Simulation summary

We ran DD-r2SCAN + one-dimensional multiphonon theory with HSE06 coupling on hafnium-site molybdenum in monoclinic hafnia (net spin 2 μB at charge -2 and 1 μB at charge -3) (remark: one charge is never the lowest (negative U); the carrier changes its orbital on the way; from an extrapolated curve; such values missed their lab check badly, and real capture can be far faster) and found that its direct multiphonon capture cross-section at 300 K (electron capture at charge -2) is 5.9e-22 cm².